1. C16H11ClO2 in P-1, No. 2: r2SCAN+rVV10 shifted to the HSE06 gap refractive index at long wavelengths 1.86, electronic permittivity 3.46, refractive index at 589 nm 1.93, birefringence at long wavelengths 0.314, birefringence at 589 nm 0.374, Abbe number 15
2. SmMn4Al8 in I4/mmm, No. 139: r²SCAN (remark: With all its spins parallel, the crystal lies 14 meV per spin above this order in r2SCAN, which is far less than in the model. So its spins don't follow the model, and none of these values can be relied on) magnon bandwidth 298 meV, fastest magnon speed 97 km/s
3. Ti4MnFe3 in P4/mmm, No. 123: r²SCAN energy of formation -0.20 eV per atom
4. CaYPd2 in P4/mmm, No. 123: r²SCAN shear modulus 30.8 GPa, Young's modulus 81.8 GPa, Poisson ratio 0.33, density 6.66 g/cm³, hydrostatic bulk modulus 78.6 GPa, universal anisotropy index 0.03
5. Ti3Zn4 in R-3, No. 148: r²SCAN plasma frequency 2.18 eV, rms Fermi velocity 2.23 ×10⁵ m/s, resistivity times mean free path 24.6 ×10⁻¹⁶ Ω m², lowest plasma frequency 2.03 eV, highest plasma frequency 2.45 eV, resistivity times mean free path along best axis 18.6 ×10⁻¹⁶ Ω m²
6. SrAuAl4Ge2 in R-3m, No. 166: r²SCAN states at the Fermi level per eV per atom of its element (Sr 4d) 0.11, states at the Fermi level per eV per atom of its element (Au 5d) 0.029, states at the Fermi level per eV per atom of its element (Al 3p) 0.13, states at the Fermi level per eV per atom of its element (Ge 4s) 0.005, states at the Fermi level per eV per atom of its element (Ge 4p) 0.22
7. Sc4RhAg3 in P4/mmm, No. 123: r²SCAN mean Bader basin volume (Sc) 11.6 Å³, mean Bader basin volume (Rh) 25.7 Å³, mean Bader basin volume (Ag) 26.8 Å³
8. CaNi4Sn2 in I4/mcm, No. 140: r²SCAN states at Fermi level with spin-orbit coupling 0.57 per eV per atom
9. NaBi2Sb3O11 in Pn-3, No. 201: r²SCAN gap slope with pressure 45.4 meV/GPa, calculated gap slope with log volume -5.65 eV, calculated least direct gap slope with log volume -5.41 eV, hydrostatic bulk modulus 125 GPa
10. Rb2U2VSe6 in C2/m, No. 12: HSE calculated least direct gap 1.78 eV
11. PbCdOCl2 in P21/c, No. 14: r²SCAN bulk modulus 31 GPa
12. Ba2CaAu3Bi4 in P-4m2, No. 115: r2SCAN+rVV10 calculated band gap with spin-orbit coupling 0.00 eV